{"compound": "AlGa3PSb3", "space_group": "Cm", "method": "r²SCAN+D4", "m_e* [m_0]": 0.19}
{"compound": "potassium tellurate", "space_group": "I4/mmm", "method": "r²SCAN", "m_e* [m_0]": 0.65}
{"compound": "Na2TeBr4I2", "space_group": "C2/m", "method": "GGA-PBEsol", "m_e* [m_0]": 0.66}
{"compound": "CaSrS2O8", "space_group": "R-3", "method": "r²SCAN", "m_e* [m_0]": 0.48}
{"compound": "titanium orthosilicate", "space_group": "P2/c", "method": "GGA-PBEsol", "m_e* [m_0]": 1.53}
{"compound": "barium tungsten oxide Ba2WO5", "space_group": "C2/c", "method": "r²SCAN", "m_e* [m_0]": 0.85}
{"compound": "InSiTe3", "space_group": "C2/m", "method": "MVS", "m_e* [m_0]": 0.57}
{"compound": "CsLiH2", "space_group": "R3m", "method": "GGA-PBEsol", "m_e* [m_0]": 0.57}